First-principles data

Compound & Space group & Theory & Theoretical E$_g$^dir (G0W0+SOC) [eV] & Theoretical energy difference between the lowest direct and fundamental quasiparticle gaps (G₀W₀ including spin–orbit coupling) [eV] \\
\hline
InGaBr4 & P2/c & G₀W₀@r²SCAN (with r²SCAN's spin-orbit coupling added) & 4.91 & 0.11 \\
Ca$_2$PdO$_3$ & Immm, no. 71 & G₀W₀@r²SCAN (with r²SCAN's spin-orbit coupling added) & 2.58 & 0.57 \\
trigonal magnesium arsenide & - & G₀W₀@r²SCAN (with r²SCAN's spin-orbit coupling added) & 2.13 & 0.19 \\
cubic perovskite CsCaBr3 & Pm-3m & G₀W₀@r²SCAN (with r²SCAN's spin-orbit coupling added) & 7.33 & 0.18 \\
HfTeO$_5$ & C2/c, no. 15 & G₀W₀@r²SCAN (with r²SCAN's spin-orbit coupling added) & 4.73 & 0.14 \\
scheelite-type bismuth arsenate & - & G₀W₀@r²SCAN (with r²SCAN's spin-orbit coupling added) & 4.50 & 0.11 \\
BaP$_3$ & C2/m, no. 12 & G₀W₀@r²SCAN (with r²SCAN's spin-orbit coupling added) & 1.50 & 0.14 \\
Sb$_2$Te$_3$ (antimony telluride) & C2/m, no. 12 & G₀W₀@r²SCAN (with r²SCAN's spin-orbit coupling added) & 0.57 & 0.07 \\
Sr$_3$(BO$_3$)$_2$ (strontium orthoborate) & R-3c, no. 167 & G₀W₀@r²SCAN (with r²SCAN's spin-orbit coupling added) & 7.41 & 0.03 \\
MgBeSi$_2$P$_4$ & I-4, no. 82 & G₀W₀@r²SCAN & 2.24 & 0.00 \\
BiAlTeO$_6$ & P-31c, no. 163 & G₀W₀@r²SCAN (with r²SCAN's spin-orbit coupling added) & 4.31 & 0.24 \\
AuK$_{3}$Te & Cmcm, orthorhombic & G₀W₀@r²SCAN (with r²SCAN's spin-orbit coupling added) & 3.21 & 0.12 \\
Ag$_2$HgSnSe$_2$S$_2$ & P1, no. 1 & G₀W₀@r²SCAN (with r²SCAN's spin-orbit coupling added) & 0.98 & 0.00 \\
Ca$_3$BN$_3$ & P4/mmm, no. 123 & G₀W₀@r²SCAN & 1.73 & 0.01 \\
In$_6$SnBr$_8$ & R-3, no. 148 & G₀W₀@r²SCAN (with r²SCAN's spin-orbit coupling added) & 3.49 & 0.03 \\
AgCdGaTe$_3$ & C222$_1$, no. 20 & G₀W₀@r²SCAN (with r²SCAN's spin-orbit coupling added) & 1.12 & 0.00 \\